{"compound": "thermal PtSi ALD on PtSi(011) (Si termination, b < a < c) with Pt(CH2CHCH2)2 precursor followed by SiH3N(CH3)2 co-reactant", "system": "doses: 10 Pa for 2 s then 100 Pa for 10 s, with 5 s purges", "method": "a mean-field microkinetic model on r2SCAN+rVV10//rev-vdW-DF2 (worse than guessing on published processes)", "remark": "this model missed its lab check; growth from the precursor alone may be false; the model has no sink for the precursor's carbon, so any that stays limits growth; no sign that the precursor is stable; saturation is unsure, as dense layers rebuild the surface; near this end, a gap in growth may be false, as a full layer can jam in the model", "upper edge of the ALD window within the scanned range of 50 to 400 °C [°C]": 175}
{"compound": "thermal ALD of NiSi on Ni/Si-terminated NiSi(010) (axes b < a < c) from Ni(tmeda)Cl2, then SiH2I2", "system": "doses: 10 Pa for 2 s then 100 Pa for 10 s, with 5 s purges, tmeda: tetramethylethylenediamine", "method": "a mean-field microkinetic model on r2SCAN+rVV10//rev-vdW-DF2 (worse than guessing on published processes)", "remark": "this model missed its lab check; growth from the precursor alone may be false; the model has no sink for the precursor's carbon, so any that stays limits growth; no sign that the precursor is stable; some by-products' volatility is assumed; the precursor may be bound too weakly, as this method favours another spin; saturation is unsure, as dense layers rebuild the surface", "upper edge of the ALD window within the scanned range of 50 to 400 °C [°C]": 225}
{"compound": "thermal ALD of Ru on Ru(10-11) using Ru(dmbd)(CO)3 and N2H4", "system": "doses: 10 Pa for 2 s then 100 Pa for 10 s, with 5 s purges, dmbd: 2,3-dimethylbutadiene", "method": "a mean-field microkinetic model on rev-vdW-DF2 (worse than guessing on published processes)", "remark": "this model missed its lab check; the precursor already loosens a ligand as it lands; the model has no sink for the precursor's carbon, so any that stays limits growth; no sign that the precursor is stable; rests on which adsorbates are assumed to crowd each other; the precursor may go on decomposing, so the real window may end far lower; the film may be impure", "upper edge of the ALD window within the scanned range of 50 to 400 °C [°C]": 400}
{"compound": "thermal Ni ALD on Ni(111) with (EtCp)2Ni dosed before NH3", "system": "doses: 10 Pa for 2 s then 100 Pa for 10 s, with 5 s purges", "method": "a mean-field microkinetic model on optB88-vdW//rev-vdW-DF2 (worse than guessing on published processes)", "remark": "this model missed its lab check; the model has no sink for the precursor's carbon, so any that stays limits growth; no sign that the precursor is stable; saturation is unsure, as dense layers rebuild the surface", "upper edge of the ALD window within the scanned range of 50 to 400 °C [°C]": 400}
{"compound": "three-step thermal ALD of Ir on Ir(211) ([Ir(chd)(EtCp)] → O2 → H2)", "system": "doses: 10 Pa for 2 s then 100 Pa for 10 s then 100 Pa for 10 s, with 5 s purges, chd: 1,3-cyclohexadiene", "method": "a mean-field microkinetic model on optB88-vdW//rev-vdW-DF2 (worse than guessing on published processes)", "remark": "this model missed its lab check; every site acts as a step edge in the model; the precursor already loosens a ligand as it lands; the model has no sink for the precursor's carbon, so any that stays limits growth; no sign that the precursor is stable; the window has gaps; near this end, the outcome rests on a by-product's vapour pressure, which is very unsure; near this end, growth that counts as self-limited may still rise with the dose", "upper edge of the ALD window within the scanned range of 50 to 400 °C [°C]": 400}
{"compound": "thermal (plasma-free) ALD of Mo on Mo(111), MoO2Cl2 + CH3OH chemistry", "system": "doses: 10 Pa for 2 s then 100 Pa for 10 s, with 5 s purges", "method": "a mean-field microkinetic model on optB88-vdW//rev-vdW-DF2 (worse than guessing on published processes)", "remark": "this model missed its lab check; the window has gaps", "upper edge of the ALD window within the scanned range of 50 to 400 °C [°C]": 400}